Calculated properties

With HSEsol+SOC, we obtain for monoclinic Sr$_2$MgAlIn$_2$ (space group Cm) (ε_[010] = +2.25%, uniaxial) a theoretical electronic band gap of 0.00 eV.